Within rev-vdW-DF2 with HSE06 band edges, As substituting for Zn in sphalerite ZnSe (with the pure elements as reservoirs) (remark: not checked against measurements) is found to have a formation energy (E$_{F}$ = E$_{g}$/2) of 2.45 eV and a ground-state defect charge for E$_{F}$ − E$_{V}$ = E$_{g}$/2 of 1 e.
S on Si's site in diamond cubic Si (Fd-3m) (with the pure elements as reservoirs) was studied in rev-vdW-DF2 with HSE06 band edges (remark: not checked against measurements), where its formation energy (E$_{F}$ = E$_{g}$/2) equals 1.05 eV and its ground-state defect charge for E$_{F}$ − E$_{V}$ = E$_{g}$/2 equals 1 e.